Simulation summary

Task: estimate the r2SCAN result for Se migration by the vacancy mechanism in CuAu-I ordered InGaAs2 [P-4m2] (an ordered alloy, path: the lowest for long-range travel within one plane, on As's site, paired with a vacancy of As, charge +2) (remark: the pair may not be bound; a rival form or path lies close; not checked against measurements).
Answer: pressure derivative of the migration barrier, dE_m/dP 9.8 Å^3, rate of change of the diffusion barrier with equibiaxial tensile strain in the (001) plane -145 meV/%, lowest slope of migration energy versus tensile strain among orientations, uniaxial stress along [100] (tetragonal axes) -101 meV/% and max. dE_m/dε over orientations (uniaxial stress ∥ [100], tetragonal cell, tensile ε > 0) -42 meV/%

Task: estimate the HSE06 result for interstitial Pt diffusion in N2OSi2 [Cmc21] (path: the lowest for long-range travel along one line, charge 0) (remark: a rival form or path lies close; not checked against measurements).
Answer: pressure derivative of the migration barrier, dE_m/dP 1.8 Å^3, rate of change of the diffusion barrier with equibiaxial tensile strain in the (001) plane -34 meV/% and strain sensitivity of the diffusion (migration) barrier, ∂E_m/∂ε, uniaxial stress along [100], tension positive 14 meV/%

Q: What does r2SCAN give for As migration by the interstitial mechanism in ZrSiO4 [I41/amd] (path: the lowest for long-range travel along one line, charge +3) (remark: a rival form or path lies close; not checked against measurements)?
A: The pressure derivative of the migration barrier, dE_m/dP is -0.4 Å^3, the rate of change of the diffusion barrier with equibiaxial tensile strain in the (001) plane is 41 meV/% and the strain sensitivity of the diffusion (migration) barrier, ∂E_m/∂ε, uniaxial stress along [100], tension positive is 20 meV/%.

Q: What does PBEsol give for interstitial C diffusion in rhombohedral AlLaO3 [R-3c] (path: the lowest for long-range travel, charge -2) (remark: rough, as the host's stress is far from linear; a rival form or path lies close; not checked against measurements)?
A: The pressure derivative of the migration barrier, dE_m/dP is 4.1 Å^3, the rate of change of the diffusion barrier with equibiaxial tensile strain in the (001) plane is -99 meV/%, the minimum strain derivative of the migration barrier over orientations, uniaxial stress along [100] (tensile strain positive) is -179 meV/% and the (∂E_m/∂ε)_max over orientations, uniaxial stress along [100], tension positive is 85 meV/%.

Q: What does HSE06 give for interstitial F diffusion in hexagonal GeO2 (path: the lowest for long-range travel along one line, charge +1) (remark: a rival form or path lies close; not checked against measurements)?
A: The pressure derivative of the migration barrier, dE_m/dP is 1.7 Å^3, the rate of change of the diffusion barrier with equibiaxial tensile strain in the (001) plane is 1 meV/%, the minimum strain derivative of the migration barrier over orientations, uniaxial stress along [100] (tensile strain positive) is -13 meV/% and the (∂E_m/∂ε)_max over orientations, uniaxial stress along [100], tension positive is 27 meV/%.

Q: What does HSE06 give for interstitial vanadium diffusion in zinc blende AsGa (path: the lowest for long-range travel, charge +2) (remark: the same calculation in r2SCAN missed its lab check)?
A: The pressure derivative of the migration barrier, dE_m/dP is 10.6 Å^3, the biaxial strain sensitivity of the activation energy for migration, (001) plane, tension positive, signed minimum over orientations is -57 meV/%, the biaxial strain sensitivity of the activation energy for migration, (001) plane, tension positive, signed maximum over orientations is -49 meV/%, the minimum strain derivative of the migration barrier over orientations, uniaxial stress along [110] (tensile strain positive) is -44 meV/% and the (∂E_m/∂ε)_max over orientations, uniaxial stress along [110], tension positive is -5 meV/%.

Q: What does r2SCAN give for the Mn–vacancy pair moving on the Ag sublattice in Ag [Fm-3m] (path: the lowest for long-range travel) (remark: a rival form or path lies close; the same calculation in PBEsol missed its lab check)?
A: The pressure derivative of the migration barrier, dE_m/dP is 3.3 Å^3, the biaxial strain sensitivity of the activation energy for migration, (111) plane, tension positive, signed minimum over orientations is -28 meV/%, the biaxial strain sensitivity of the activation energy for migration, (111) plane, tension positive, signed maximum over orientations is -18 meV/%, the minimum strain derivative of the migration barrier over orientations, uniaxial stress along [100] (tensile strain positive) is -51 meV/% and the (∂E_m/∂ε)_max over orientations, uniaxial stress along [100], tension positive is 21 meV/%.

Q: What does r2SCAN give for Sn migration by the interstitial mechanism in θ-Al2O3 [C2/m] (path: the lowest for long-range travel along one line, charge 0) (remark: a rival form or path lies close; not checked against measurements)?
A: The pressure derivative of the migration barrier, dE_m/dP is 3.1 Å^3, the rate of change of the diffusion barrier with equibiaxial tensile strain in the (001) plane is 3 meV/% and the strain sensitivity of the diffusion (migration) barrier, ∂E_m/∂ε, uniaxial stress along [100], tension positive is -29 meV/%.

Task: estimate the r2SCAN result for the Ge–vacancy pair moving on the Sn sublattice in rutile O2Sn (path: the lowest for long-range travel, charge -4) (remark: depends on the cell's size; a rival form or path lies close; not checked against measurements).
Answer: pressure derivative of the migration barrier, dE_m/dP 11.0 Å^3, rate of change of the diffusion barrier with equibiaxial tensile strain in the (001) plane -234 meV/%, minimum strain derivative of the migration barrier over orientations, uniaxial stress along [100] (tensile strain positive) -58 meV/% and (∂E_m/∂ε)_max over orientations, uniaxial stress along [100], tension positive -36 meV/%

Task: estimate the PBEsol result for interstitial Pt diffusion in cubic diamond (C) (path: the lowest for long-range travel, charge 0) (remark: a rival form or path lies close; the same calculation in r2SCAN missed its lab check).
Answer: pressure derivative of the migration barrier, dE_m/dP 1.0 Å^3, biaxial strain sensitivity of the activation energy for migration, (001) plane, tension positive, signed minimum over orientations -221 meV/%, biaxial strain sensitivity of the activation energy for migration, (001) plane, tension positive, signed maximum over orientations 136 meV/%, minimum strain derivative of the migration barrier over orientations, uniaxial stress along [110] (tensile strain positive) -250 meV/% and (∂E_m/∂ε)_max over orientations, uniaxial stress along [110], tension positive 182 meV/%

Task: estimate the PBEsol result for interstitial Cu diffusion in cubic CdTe (path: the lowest for long-range travel, charge +1) (remark: a rival form or path lies close; not checked against measurements).
Answer: pressure derivative of the migration barrier, dE_m/dP -4.0 Å^3, biaxial strain sensitivity of the activation energy for migration, (001) plane, tension positive, signed minimum over orientations 0 meV/%, biaxial strain sensitivity of the activation energy for migration, (001) plane, tension positive, signed maximum over orientations 10 meV/%, minimum strain derivative of the migration barrier over orientations, uniaxial stress along [110] (tensile strain positive) -11 meV/% and (∂E_m/∂ε)_max over orientations, uniaxial stress along [110], tension positive 13 meV/%

Q: What does PBEsol give for interstitial P diffusion in Cu2O [Pn-3m] (path: the lowest for long-range travel, charge +1) (remark: a rival form or path lies close; not checked against measurements)?
A: The pressure derivative of the migration barrier, dE_m/dP is -8.9 Å^3, the biaxial strain sensitivity of the activation energy for migration, (001) plane, tension positive, signed minimum over orientations is -2 meV/%, the biaxial strain sensitivity of the activation energy for migration, (001) plane, tension positive, signed maximum over orientations is 47 meV/%, the minimum strain derivative of the migration barrier over orientations, uniaxial stress along [110] (tensile strain positive) is -25 meV/% and the (∂E_m/∂ε)_max over orientations, uniaxial stress along [110], tension positive is 25 meV/%.

Task: estimate the HSE06 result for interstitial B diffusion in hexagonal La2O3 (path: the lowest for long-range travel within one plane, charge -1) (remark: a change of spin could lower the barrier; a rival form or path lies close; not checked against measurements).
Answer: pressure derivative of the migration barrier, dE_m/dP -12.3 Å^3